[optB86b-vdW] bilayer of MoSiGeN4 (N-Si-N-Mo-N-Ge-N from the bottom) on WSi2N4 midway between AbBcBbA BaAcAaB and AbBcBbA CbBaBbC stacking, site order bottom to top, uppercase = anion, coherently strained layers (remark: not checked against measurements): relative stacking energy, referenced to AbBcBbA BaAcAaB = 35.39 meV per unit cell, perpendicular distance between facing atomic planes of neighbouring layers = 3.083 Å, potential step (top vacuum minus bottom vacuum) = -566.2 mV
[HSE06-D3(BJ) on r2SCAN+rVV10 geometries] bilayer of MoSiGeN4 (N-Si-N-Mo-N-Ge-N from the bottom) on MoSiGeN4 (N-Ge-N-Mo-N-Si-N from the bottom) in AbBcBbA CbBaBbC stacking, stacking listed bottom to top, anions in uppercase (remark: not checked against measurements; sensitive to the layer spacing, which this method didn't relax): relative stacking energy, referenced to AbBcBbA BaAcAaB = 71.21 meV per unit cell